First-principles data

rhombohedral Nb<sub>6</sub>Ba<sub>7</sub>O<sub>21</sub> [R-3m]
functional: DFT-r2SCAN
density: 6.37 g/cm³
energy above competing phases: -2 meV/atom
cohesive energy: 6.49 eV/atom
states at Fermi level: 0.12 per eV per atom

cubic Pb<sub>7</sub>La [Fm-3m]
functional: DFT-r2SCAN
net magnetic moment: 0.00 μB per atom